Mg$_{3}$Hf$_{4}$Zr$_{2}$ (P-1), at 3 GPa by r2SCAN → lattice constant a 5.492 Å, unit-cell parameter b 5.493 Å, c lattice constant 7.813 Å, density ρ 8.106 g/cc, average nearest-neighbor distance 3.062 Å, smallest first-neighbour distance of magnesium 3.159 Å
ZnAl2SnAs4 (I-42m) by PET-OMAD-S (machine-learned potential) → cell volume per atom 24 Å³ per atom
LiRhSe2 (R3m) by r2SCAN → calculated direct gap E$_{g}$,dir 1.242 eV
Ba$_{2}$Ir (P6$_{3}$mc) by HSE12 → cell volume per atom 45 Å³ per atom
Al2IBr (C2/m) by rVV10 → modulus of rigidity (Hill average) 7.99 GPa, VRH-averaged elastic modulus E 20.70 GPa, Poisson's ratio ν$_{H}$ in the Hill approximation 0.296
A15 Mo3Sn (Pm-3n) by r2SCAN → cell volume per atom 17 Å³ per atom
La$_{7}$In (Fm-3m), +3% uniaxial deformation along [110] by PET-MAD-S 1.6 (machine-learned potential) (remark: doubtful: this method may have relaxed the cell to another structure than the given one; without LO-TO splitting) → top zone-centre optical mode 94 cm^-1
LiCd$_{2}$Ti$_{6}$C$_{3}$ (Cm) by AM05 → DOS near E$_{F}$ (about ±0.4 eV) 0.719 states/eV per atom
Ag$_{2}$Al$_{2}$Se$_{3}$Te (C2), biaxially strained by -2% in the (001) plane by r2SCAN → wavenumber of the lowest-lying optical phonon at the Brillouin zone centre (negative if imaginary) 21.87 cm^-1, mean high-frequency relative permittivity 6.537, orientationally averaged refractive index in the long-wavelength limit 2.557
NbWSSe$_{3}$ (P3m1) by r2SCAN → DOS near E$_{F}$ (about ±0.2 eV) 0.440 states/eV per atom
TiNiSb (P6$_{3}$mc) by PBEsol → ρλ figure of merit for basal-plane transport 66.69 10⁻¹⁶ Ω m², ρ × λ parallel to the c axis 10.10 10⁻¹⁶ Ω m², Poisson's ratio ν$_{H}$ in the Hill approximation 0.296, polycrystalline P-wave velocity 5.015 km s⁻¹, transverse elastic wave velocity in the polycrystal 2.702 km s⁻¹, Debye temperature from elastic constants 355.8 K
KRbH$_{2}$F$_{4}$ (I422), at 2 GPa by PBEsol → cell volume per atom 14 Å³ per atom